1. Y₆C₃Se₂S in C2/m, at 4.5 GPa: HSE06 minimum optical phonon frequency ω_min at the Γ point (imaginary modes negative) 130.8 cm^-1
2. Cd₄SSeTe₂ in P3m1: PBEsol minimum optical phonon frequency ω_min at the Γ point (imaginary modes negative) 23.17 cm^-1, average κL at 300 K 3.248 W m⁻¹ K⁻¹, in-plane (⊥ c) lattice thermal conductivity at 300 K 3.452 W m⁻¹ K⁻¹, κL along the c axis at 300 K 2.841 W m⁻¹ K⁻¹, average lattice thermal conductivity of the isotopically pure crystal at 300 K 3.292 W m⁻¹ K⁻¹
3. AgNi₂Co₃ in P4/mmm: r2SCAN minimum optical phonon frequency ω_min at the Γ point (imaginary modes negative) 76.94 cm^-1
4. ScPdNiIn in F4̄3m: r2SCAN minimum optical phonon frequency ω_min at the Γ point (imaginary modes negative) 103.2 cm^-1, λep 0.437, electron MFP at 300 K 5.999 nm
5. CuPt₄ in I4/m, -1.6% biaxial strain in the (001) plane: PBEsol minimum optical phonon frequency ω_min at the Γ point (imaginary modes negative) 109.0 cm^-1
6. HfSe in P6̄m2: BEEF-vdW minimum optical phonon frequency ω_min at the Γ point (imaginary modes negative) 204.8 cm^-1
7. rutile-type ZrO₂: PBEsol minimum optical phonon frequency ω_min at the Γ point (imaginary modes negative) 112.3 cm^-1
8. TiGe₂ in I4/mmm, on the lattice of WGe2: HSE06 minimum optical phonon frequency ω_min at the Γ point (imaginary modes negative) 146.9 cm^-1
9. ZrZnSn₂ in P4/mmm: HSE06 minimum optical phonon frequency ω_min at the Γ point (imaginary modes negative) 66.03 cm^-1
10. SiC in P-6m2, +1% uniaxial strain along [11-20]: r2SCAN+rVV10 minimum optical phonon frequency ω_min at the Γ point (imaginary modes negative) 61.28 cm^-1
11. H5NCl2 in Imm2, at 4 GPa: LDA minimum optical phonon frequency ω_min at the Γ point (imaginary modes negative) 120.8 cm^-1
12. ZnGaAl in F-43m: HISS minimum optical phonon frequency ω_min at the Γ point (imaginary modes negative) 159.8 cm^-1